When tetragonal AuAg₄ (I4/m) (at a pressure of 10 GPa) is calculated with PET-OMat-S (machine-learned potential), the volume is 16 Å3/atom. When rhombohedral RbIrS₂ (R3m) is calculated with MVS, the electron effective mass is 0.47 mₑ.